Computed values

Task: estimate the rev-vdW-DF2 result for the reaction SiF* → F* + Si* on Si-terminated IrSi(011) (axes b < a < c).
Answer: length of the breaking F-Si bond in the transition state 1.75 Å, abs(ν_imag) at the TS, rigid slab 111 cm-1, net charge on the adsorbate at the saddle point (Bader partitioning) 0.41 e and ZPE correction to the forward barrier -0.03 eV

Task: estimate the rev-vdW-DF2 result for the F-transfer step from adsorbed SiH3F to the Mo(111) surface, SiH3F* → SiH3* + F* (remark: it probably has a faster way to split; DFT didn't follow the whole path).
Answer: length of the breaking F-Si bond in the transition state 1.77 Å, abs(ν_imag) at the TS, rigid slab 298 cm-1, net charge on the adsorbate at the saddle point (Bader partitioning) -0.78 e and ZPE correction to the forward barrier -0.03 eV

Q: What does rev-vdW-DF2 give for dissociation of adsorbed SiFI2 into SiI2* and F* on Si-terminated t-WSi2(112) (tetragonal)?
A: The length of the breaking F-Si bond in the transition state is 1.77 Å, the abs(ν_imag) at the TS, rigid slab is 46 cm-1, the net charge on the adsorbate at the saddle point (Bader partitioning) is -0.46 e and the ZPE correction to the forward barrier is -0.02 eV.